Calculated properties

## Y3N2S in #164, wavelength: 555, thickness: 200
PBEsol, for the best-conducting or the mean polarisation results
Epl of the lowest plasmon mode (best-conducting or average polarization): 1.78 eV
interband onset energy (interband ε₂ = 1, best-conducting or average polarisation): 0.70 eV

## Mg4RhAu6Ga6 in #229
r2SCAN results
formation energy from the elements: -0.43 eV/atom

## corundum-type Mg4Ta2O9 in #165, temperature: 300
Boltzmann equation in PET-MAD, on a structure that the potential relaxed and DFT didn't results
directionally averaged lattice contribution to the thermal conductivity at room temperature (MLFF + BTE): 7.08 W/(m·K)
κL along the highest-κL direction (BTE, MLIP, 300 K): 7.86 W/(m·K)
Boltzmann-transport lattice thermal conductivity κl along the poorest-conducting direction at room temperature from a machine-learned force field: 6.68 W/(m·K)
κph anisotropy ratio (max/min, 300 K, MLFF + BTE): 1.18
direction-averaged LTC in the isotopically pure limit at room temperature (MLP-based phonon BTE): 7.16 W/(m·K)
mode-averaged relative phonon linewidth ⟨Γ/ω⟩ (MLFF + BTE, 300 K): 1.62 %

## RbZnIn2P3 in #131, temperature: 300
HSE06 results
c-axis κl at room temperature obtained by solving the BTE at the HSE06 level: 1.21 W/(m·K)

## Rb2SnTe4(11-1) in #12
r²SCAN+rVV10 results
surface formation energy: 0.14 J m⁻²

## orthorhombic silver indium sulfide, temperature: 600, bands: hse06, carriers: holes, doping: 19
perturbation theory (r²SCAN) results
ε_inf specified in the AMSET settings: 6.5

## YAl3N4 in Cm
r²SCAN+rVV10 results
average volume per atom: 12.2 A^3/atom

## RbSnBi in I-42d
r2SCAN results
elastic shear modulus: 8 GPa
Young's modulus of elasticity: 21 GPa

## InS (indium monosulfide) in #71
r2SCAN results
theoretical density: 4.59 g/cm^3
ΔE vs. competing phases: 11 meV/atom
cohesive energy (E_coh): 3.37 eV/atom
lab value: InS (Pnnm): density 5.18 g/cm³

## TeS2 (tellurium disulfide) in #166
HSE06+D3 results
net magnetization: 0.00 Bohr magnetons per atom

## NaInSeS in #156
r²SCAN+rVV10 results
formation energy from the elements: -1.04 eV/atom

## MgZn7O8 in #8
r2SCAN results
net magnetization: 0.00 Bohr magnetons per atom